Compound & Symmetry & Theory & ΔH$_{f}$ [eV atom⁻¹] \\
\hline
W$_{2}$Ta$_{2}$GdC$_{5}$ & R$\bar{3}$m & r2SCAN & -0.30 \\
In$_{2}$AuAgSe$_{4}$ & Pc & r2SCAN+rVV10 & -0.43 \\